First-principles data

[PBE0-D3(BJ)//ωB97X-D3(BJ)] an intermediate of the gas-phase ligand exchange TaBr5 + Al(CH3)2Cl → TaBr4Cl + Al(CH3)2Br, singlet, with both the old and the new bonds (remark: not checked against measurements): enthalpy at 298 K relative to the separated reactants = -95.8 kJ/mol
[r²SCAN-D4//ωB97X-D3(BJ)] the reactant complex of the gas-phase protolysis SiHCl3 + (CH3)2NNH2 → SiCl3NHN(CH3)2 + H2, singlet (remark: not checked against measurements): enthalpy at 298 K relative to the separated reactants = -26.4 kJ/mol
[PBE0-D3(BJ)//ωB97X-D3(BJ)] product complex of the gas-phase reaction Si(CH3)2(N(CH3)2)2 + Si(NH2)(OSiH3)3 → Si(CH3)2(N(CH3)2)(NHSi(OSiH3)3) + HN(CH3)2, singlet; second reactant: a molecular model of an amino group on oxide; surface modeled: silicon oxynitride (remark: not checked against measurements): enthalpy at 298 K relative to the separated reactants = -63.8 kJ/mol
[r²SCAN-D4//ωB97X-D3(BJ)] encounter complex for gas-phase conversion of Co(CH2CHCH2)(CO)3 and Zn(C2H5)2 into Co(C2H5)(CO)3 and Zn(CH2CHCH2)(C2H5) by ligand exchange, singlet (remark: not checked against measurements): enthalpy at 298 K relative to the separated reactants = 19.4 kJ/mol
[PBE0-D3(BJ)//ωB97X-D3(BJ)] product complex of the gas-phase protolysis CoCp(CO)2 + HCl → CoCl(CO)2 + CpH, singlet (remark: not checked against measurements): enthalpy at 298 K relative to the separated reactants = 18.8 kJ/mol
[ωB97M-V//ωB97X-D3(BJ)] the reactant complex of the gas-phase ligand exchange SiH(CH3)3 + AlCl3 → SiHCl(CH3)2 + Al(CH3)Cl2, singlet (remark: not checked against measurements): enthalpy at 298 K relative to the separated reactants = -58.1 kJ/mol
[PBE0-D3(BJ)//ωB97X-D3(BJ)] product complex of the gas-phase protolysis CoCp2 + HI → CoCpI + CpH, doublet (remark: not checked against measurements): enthalpy at 298 K relative to the separated reactants = -52.1 kJ/mol
[PBE0-D3(BJ)//ωB97X-D3(BJ)] pre-reaction complex of the gas-phase protolysis RuCl4 + CH3OH → Ru(CH3O)Cl3 + HCl, singlet (remark: not checked against measurements; a ground state's spin is unsure): enthalpy at 298 K relative to the separated reactants = -59.7 kJ/mol
[PW6B95-D3(BJ)//ωB97X-D3(BJ)] pre-reaction complex for the gas-phase abstraction reaction RhCl(PF3)2 + SiCl3 → Rh(PF3)2 + SiCl4, doublet (remark: not checked against measurements): enthalpy at 298 K relative to the separated reactants = -185.5 kJ/mol
[PBE0-D3(BJ)//ωB97X-D3(BJ)] encounter complex for gas-phase conversion of SiH2I2 and AlCl3 into SiHClI2 and AlHCl2 by ligand exchange, singlet (remark: not checked against measurements): enthalpy at 298 K relative to the separated reactants = -50.4 kJ/mol
[PBE0-D3(BJ)//ωB97X-D3(BJ)] product complex for the gas-phase ligand-exchange reaction ZnCl2 + Al(C2H5)3 → Zn(C2H5)Cl + Al(C2H5)2Cl, singlet (remark: not checked against measurements): enthalpy at 298 K relative to the separated reactants = -162.4 kJ/mol
[r²SCAN-D4//ωB97X-D3(BJ)] the reactant complex of the gas-phase ligand exchange Rh(CH2CHCH2)(CO)2 + Al(CH3)3 → Rh(CH3)(CO)2 + Al(CH2CHCH2)(CH3)2, singlet (remark: not checked against measurements): enthalpy at 298 K relative to the separated reactants = -57.2 kJ/mol
[PW6B95-D3(BJ)//ωB97X-D3(BJ)] reactant complex (RC) of MoO2Br2 + C6H5OH → MoO(OC6H5)(OH)Br2 (gas phase), singlet; second reactant: a molecular model of a phenolic hydroxyl; surface modeled: an oxidised carbon mask, or a resist (remark: not checked against measurements): enthalpy at 298 K relative to the separated reactants = -27.8 kJ/mol
[r²SCAN-D4//ωB97X-D3(BJ)] gas-phase ligand-exchange intermediate (reactants TiF4 + Al(CH3)2Cl, products TiClF3 + Al(CH3)2F), singlet, with both the old and the new bonds (remark: not checked against measurements): enthalpy at 298 K relative to the separated reactants = -91.1 kJ/mol
[r²SCAN-D4//ωB97X-D3(BJ)] the reactant complex of the gas-phase oxidative addition Ru(CH3)Cp(CO) + SiH2Cl2 → Ru(SiH2Cl)(CH3)CpCl(CO), singlet (remark: not checked against measurements): enthalpy at 298 K relative to the separated reactants = -185.5 kJ/mol
[ωB97M-V//ωB97X-D3(BJ)] reactant complex of the gas-phase reaction Ru(C2H5)Cp(CO) + Si(NH2)4 → RuH(NHSi(NH2)3)(C2H5)Cp(CO), singlet; second reactant: a molecular model of an amino group; surface modeled: silicon nitride (remark: not checked against measurements): enthalpy at 298 K relative to the separated reactants = -60.0 kJ/mol
[ωB97M-V//ωB97X-D3(BJ)] pre-reaction complex of the gas-phase protolysis TiCl4 + CH3OH → Ti(CH3O)Cl3 + HCl, singlet (remark: not checked against measurements): enthalpy at 298 K relative to the separated reactants = -48.3 kJ/mol
[PBE0-D3(BJ)//ωB97X-D3(BJ)] gas-phase ligand-exchange intermediate (reactants WCl6 + BH3, products WHCl5 + BH2Cl), singlet, with both the old and the new bonds (remark: not checked against measurements): enthalpy at 298 K relative to the separated reactants = -59.0 kJ/mol
[r²SCAN-D4//ωB97X-D3(BJ)] reactant-complex minimum on the gas-phase potential energy surface for the oxidative addition RhCl(PF3)2 + H2O → RhH(OH)Cl(PF3)2, singlet (remark: not checked against measurements): enthalpy at 298 K relative to the separated reactants = -104.0 kJ/mol
[r²SCAN-D4//ωB97X-D3(BJ)] the reactant complex of the gas-phase protolysis CuCl + N2H4 → Cu(NH2NH) + HCl, singlet (remark: not checked against measurements): enthalpy at 298 K relative to the separated reactants = -182.2 kJ/mol
[PW6B95-D3(BJ)//ωB97X-D3(BJ)] pre-reaction complex for the gas-phase abstraction reaction TiCl4 + SiH3 → TiCl3 + SiH3Cl, doublet (remark: not checked against measurements): enthalpy at 298 K relative to the separated reactants = -6.8 kJ/mol
[ωB97M-V//ωB97X-D3(BJ)] the product complex of the gas-phase ligand exchange Pt(CH3)2(cod) + AlCl3 → Pt(CH3)(cod)Cl + Al(CH3)Cl2, singlet; cod: 1,5-cyclooctadiene (remark: not checked against measurements): enthalpy at 298 K relative to the separated reactants = -102.2 kJ/mol
[ωB97M-V//ωB97X-D3(BJ)] reactant complex of the gas-phase abstraction Mo(N(CH3)2)4 + H → Mo(CH3NCH2)(N(CH3)2)3 + H2, doublet (remark: not checked against measurements): enthalpy at 298 K relative to the separated reactants = -143.0 kJ/mol
[PBE0-D3(BJ)//ωB97X-D3(BJ) (ωB97X-V for some structures)] intermediate of the gas-phase reaction WCl5 + Si(NH2)4 → W(NHSi(NH2)3)Cl4 + HCl, doublet, whose only reacting bonds are the old H-N and the new W-N; second reactant: a molecular model of an amino group; surface modeled: silicon nitride (remark: not checked against measurements; strong spin-orbit coupling is left out): enthalpy at 298 K relative to the separated reactants = -49.5 kJ/mol
[PBE0-D3(BJ)//ωB97X-D3(BJ)] encounter complex for gas-phase conversion of CuI and SiH2Cl2 into CuCl and SiH2ClI by ligand exchange, singlet (remark: not checked against measurements): enthalpy at 298 K relative to the separated reactants = -78.0 kJ/mol
[PBE0-D3(BJ)//ωB97X-D3(BJ)] the reactant complex of the gas-phase reaction HfCp2Cl2 + cyclo[OSiH2OSiH2OSiH2] → Hf(OSiH2OSiH2OSiH2Cl)Cp2Cl, singlet; second reactant: a molecular model of a siloxane ring of three Si; surface modeled: silica (remark: not checked against measurements): enthalpy at 298 K relative to the separated reactants = -26.3 kJ/mol
[PBE0-D3(BJ)//ωB97X-D3(BJ)] gas-phase pre-insertion complex of WCl5 and SiF2 leading to W(SiClF2)Cl4, doublet (remark: not checked against measurements; strong spin-orbit coupling is left out): enthalpy at 298 K relative to the separated reactants = -34.7 kJ/mol
[r²SCAN-D4//ωB97X-D3(BJ)] product complex of the gas-phase reaction Ti(N(CH3)2)4 + cyclo[NHSiH2NHSiH2] → Ti(cyclo[NSiH2NHSiH2])(N(CH3)2)3 + HN(CH3)2, singlet; second reactant: a molecular model of a silazane ring of two Si; surface modeled: silicon nitride (remark: not checked against measurements; a structure keeps a stray imaginary mode): enthalpy at 298 K relative to the separated reactants = -63.5 kJ/mol
[PW6B95-D3(BJ)//ωB97X-D3(BJ)] product complex for the gas-phase ligand-exchange reaction HfF4 + AlH3 → HfHF3 + AlH2F, singlet (remark: not checked against measurements): enthalpy at 298 K relative to the separated reactants = -117.5 kJ/mol
[PW6B95-D3(BJ)//ωB97X-D3(BJ)] encounter complex of NbF5 and (CH3)3CNH2 in the gas-phase protolysis yielding Nb((CH3)3CNH)F4 and HF, singlet (remark: not checked against measurements): enthalpy at 298 K relative to the separated reactants = -127.4 kJ/mol
[PW6B95-D3(BJ)//ωB97X-D3(BJ)] intermediate along the protonolysis pathway SiH3N(CH3)2(g) + HI(g) → SiH3I(g) + HN(CH3)2(g), singlet, whose only reacting bonds are the old Si-N and the new H-N (remark: not checked against measurements): enthalpy at 298 K relative to the separated reactants = -34.6 kJ/mol
[ωB97M-V//ωB97X-D3(BJ)] gas-phase ligand-exchange intermediate (reactants Al(CH3)2Cl + Al(C2H5)3, products Al(C2H5)(CH3)2 + Al(C2H5)2Cl), singlet, with both the old and the new bonds (remark: not checked against measurements): enthalpy at 298 K relative to the separated reactants = -100.4 kJ/mol